[RPA+rSE@PBEsol//r2SCAN+rVV10] H2S adsorbed on silanol-terminated α-quartz SiO2(0001), 9.7 geminal Si–OH nm⁻², coverage 0.70 per nm², intact (remark: the same calculation in CCSD(T)-corrected RPA+rSE missed its lab check): energy of adsorption, negative when adsorption is favorable = -0.23 eV
[RPBE-D3//r2SCAN+rVV10] CF3 adsorbed on clean Si(100)-(2×2), primitive cell, buckled dimers, coverage 0.85 per nm², intact (remark: the same calculation in r2SCAN+rVV10 missed its lab check; at best metastable, as a reacted form is lower in r2SCAN+rVV10): energy of adsorption, negative when adsorption is favorable = -2.55 eV